DFT results

Formula	Functional	Remark	Single-path rate of adatom descent at the step via the hopping mechanism at 25 °C [s⁻¹]	Single-path rate of adatom descent at the step via the hopping mechanism at 100 °C [s⁻¹]	Single-path rate of adatom descent at the step via the hopping mechanism at 250 °C [s⁻¹]	Single-path rate of adatom descent at the step via the hopping mechanism at 400 °C [s⁻¹]
single Fe adatom at a type-A step edge (square microfacet) of Ir(111)	transition-state theory on PBEsol with r²SCAN+rVV10's prefactor	the same calculation in r2SCAN+rVV10 missed its lab check on barriers	27000	1.1e+06	7.7e+07	8e+08
single Sb adatom at a close-packed step of fcc Co(100)	transition-state theory on r²SCAN+rVV10 with RPBE's prefactor	this method missed its lab check on barriers	0.014	10	18000	1.1e+06
a single Bi adatom at a B step (with a triangular microfacet) of Au(111)	transition-state theory on PBEsol with r²SCAN+rVV10's prefactor	the same calculation in r2SCAN+rVV10 missed its lab check on barriers	8.2	1600	640000	1.8e+07
a single Mn adatom at a B step (with a triangular microfacet) of Re(0001)	transition-state theory on r²SCAN+rVV10	this method missed its lab check on barriers	73000	2.1e+06	9.6e+07	8e+08
a single In adatom at an A step (with a square microfacet) of Hf(0001)	transition-state theory on PBEsol	the same calculation in r2SCAN+rVV10 missed its lab check on barriers	0.065	33	40000	2e+06
individual Co adatom at the Pd(111) B-step with triangular microfacets	transition-state theory on PBEsol	the same calculation in r2SCAN+rVV10 missed its lab check on barriers; the adatom is metastable, as it's lower once it enters or rearranges the surface	2.7	720	410000	1.4e+07
Al adatom at a close-packed Ag(100) step	transition-state theory on r²SCAN+rVV10	this method missed its lab check on barriers	0.18	96	120000	6.5e+06
single Bi adatom at a type-A step edge (square microfacet) of Cu(111)	transition-state theory on r²SCAN+rVV10	this method missed its lab check on barriers	27	3500	910000	2e+07